KCuSe (P6_3/mmc), Br dopant on a Se site (Br_{Se}), 1 in every 8 substituted by DFT-r2SCAN → substitution energy E_sub 1.45 eV